r²SCAN+U gives K4MnO4 [P-1] a depth of the opposite-spin VBM below the overall VBM of 1.59 eV and a width of the fully spin-polarized energy window above the CBM of 0.96 eV.

r²SCAN+U gives the cesium potassium uranium fluoride CsK₂UF₆ [R3, #146] a depth of the opposite-spin VBM below the overall VBM of 5.73 eV and a width of the fully spin-polarized energy window above the CBM of 0.04 eV.

r2SCAN gives EuSiF₆ [R3̄m, #166] a depth of the opposite-spin VBM below the overall VBM of 6.14 eV and a width of the fully spin-polarized energy window above the CBM of 0.38 eV.

r²SCAN+rVV10 predicts that C₁₂H₁₀CuN₄O₄ [P2₁/c, #14] has a depth of the opposite-spin VBM below the overall VBM of 0.11 eV and a width of the fully spin-polarized energy window above the CBM of 0.83 eV.

r²SCAN+U predicts that Mg4Mo2O9 [C2/c] has a depth of the opposite-spin VBM below the overall VBM of 1.91 eV and a width of the fully spin-polarized energy window above the CBM of 0.51 eV.

r²SCAN+U predicts that double perovskite La₂CoIrO₆ has a depth of the opposite-spin VBM below the overall VBM of 0.02 eV and a width of the fully spin-polarized energy window above the CBM of 2.40 eV.

r²SCAN+U gives Ca2CoNb2O8 [C2/c] a depth of the opposite-spin VBM below the overall VBM of 0.20 eV and a width of the fully spin-polarized energy window above the CBM of 0.24 eV.

r²SCAN+U predicts that the copper vanadium oxide CuV₆O₁₅ [P1, #1] has a depth of the opposite-spin VBM below the overall VBM of 0.09 eV and a width of the fully spin-polarized energy window above the CBM of 0.02 eV.

r²SCAN+rVV10 gives the sodium protactinium bromide Na₂PaBr₆ [P3̄1c, #163] a depth of the opposite-spin VBM below the overall VBM of 2.40 eV and a width of the fully spin-polarized energy window above the CBM of 0.38 eV.

r²SCAN+U predicts that CsPb2NpCl8 [P-1] has a depth of the opposite-spin VBM below the overall VBM of 1.59 eV and a width of the fully spin-polarized energy window above the CBM of 0.03 eV.

r²SCAN+U gives the potassium barium neptunium oxide K₃Ba₂NpO₆ [C2/m, #12] a depth of the opposite-spin VBM below the overall VBM of 1.52 eV and a width of the fully spin-polarized energy window above the CBM of 0.65 eV.

r²SCAN+U gives Sc3CrO6 [R-3] a depth of the opposite-spin VBM below the overall VBM of 1.34 eV and a width of the fully spin-polarized energy window above the CBM of 0.25 eV.

r2SCAN predicts that the sodium cerium osmium hydride NaCeOsH₆ [F4̄3m, #216] has a depth of the opposite-spin VBM below the overall VBM of 1.57 eV and a width of the fully spin-polarized energy window above the CBM of 0.49 eV.

r²SCAN+rVV10 predicts that the francium vanadium telluride FrVTe₂ [C2/c, #15] has a depth of the opposite-spin VBM below the overall VBM of 1.06 eV and a width of the fully spin-polarized energy window above the CBM of 0.66 eV.

r2SCAN gives CsK2Yb(PO4)2 [P-3m1] a depth of the opposite-spin VBM below the overall VBM of 0.14 eV and a width of the fully spin-polarized energy window above the CBM of 4.80 eV.

r²SCAN+U gives the cesium sodium plutonium oxide Cs₄NaPu₃O₁₂ [I4/m, #87] a depth of the opposite-spin VBM below the overall VBM of 0.25 eV and a width of the fully spin-polarized energy window above the CBM of 0.42 eV.